First-principles data

La2CCl2 (P-3m1) | PET-OMat-S+D3(BJ) (machine-learned potential) | softest optical mode frequency at q = 0 (negative if unstable) -157.3 1/cm
Au<sub>2</sub>PSe (R-3m, #166) | PET-MAD-S 1.6 (machine-learned potential) | softest optical mode frequency at q = 0 (negative if unstable) -115.5 1/cm
Ni<sub>3</sub>Ag (Pmm2, #25) | SevenNet-l3i5 (machine-learned potential) | softest optical mode frequency at q = 0 (negative if unstable) 89.85 1/cm
La<sub>2</sub>Er<sub>2</sub>In<sub>2</sub>O (I4/mmm, #139) | SevenNet-l3i5 (machine-learned potential) | softest optical mode frequency at q = 0 (negative if unstable) 46.75 1/cm